Simulation summary

crystal; case; method; remark; log10 of the reaction probability per collision from the gas (300 °C, if the layer doesn't block it)
splitting of an acac ligand from adsorbed Ir(acac)3, giving adsorbed Ir(acac)2 and co-adsorbed acac, on the iridium (211) surface precovered with 5.5 NH per square nanometre; 1.82 nm² cell, acac: acetylacetonate; harmonic transition-state theory on RPBE//rev-vdW-DF2; "the layer rearranges into a higher form than its reference, and a lower one may exist; the search may have missed a lower arrangement of the layer; DFT didn't follow the whole path; may be too fast, as any rise to the separated fragments isn't counted"; -43.5
surface reaction CH3OH_ads → CH3O_ads + H_ads on Mo(110) with 3.6 × 10¹⁴ cm⁻² of preadsorbed PF3; surface cell area 1.12 nm²; harmonic transition-state theory on r2SCAN+rVV10//rev-vdW-DF2; "the same calculation in rev-vdW-DF2 missed its lab check on clean surfaces' barriers; any barrier to entering the layer is left out"; 0.0
elementary step CH3CH(CH3)OH* ⟶ CH3CH(CH3)O* + H* on a Ru(0001) surface precovered with 4-isopropyltoluene at 0.6 nm⁻²; 1.59 nm² cell, cymene: p-cymene; harmonic transition-state theory on RPBE//rev-vdW-DF2; "any barrier to entering the layer is left out; may be too fast, as any rise to the separated fragments isn't counted"; -10.3